Calculated properties

compound; system; functional; effective coordination number of N; mean bond length of N [Å]
Zn/Mo co-substituted wurtzite GaN with cation-site fractions of 37.5% Zn and 12.5% Mo; cell and ions relaxed to zero stress, single Ga24Zn18Mo6N48 SQS cell; r2SCAN+rVV10; 3.7; 1.952